With r2SCAN+rVV10, we obtain for the band of the rock of CH3 bonded to N (mixed with the bend of OH bonded to Si; umbrella of CH3 bonded to Si; the highest in wavenumber of 4 such; one mode per cell) at the reacting site after the step O-H* + SiMe2(NMe2)2 → O-SiMe2(NMe2)* + HNMe2 on α-cristobalite SiO2(101) with a single-silanol density of 4.9 nm⁻² (1.6 nm² per periodic cell) (remark: the product may have lower forms) a relative weight of the specified vibration in the band of 30 %.